Computed values

tetragonal Cu₂NiInS₄ [I4̄2m] was studied in r2SCAN, where its Vzz at the Cu nucleus equals -0.79 ×10²¹ V/m², its electric field gradient asymmetry η at the copper nucleus equals 0.00, its modulus of the copper nuclear quadrupole coupling e²Qq/h equals 4.21 MHz, its highest zero-field quadrupole resonance frequency of the Cu nuclei equals 2.10 MHz, its Vzz at the Ni nucleus equals 1.50 ×10²¹ V/m² and its electric field gradient asymmetry η at the nickel nucleus equals 0.00.
hexagonal ZrAuGa [P6̄m2] was studied in r2SCAN, where its Vzz at the Ga nucleus equals 7.40 ×10²¹ V/m², its electric field gradient asymmetry η at the gallium nucleus equals 0.00, its modulus of the gallium nuclear quadrupole coupling e²Qq/h equals 30.6 MHz and its highest zero-field quadrupole resonance frequency of the Ga nuclei equals 15.3 MHz.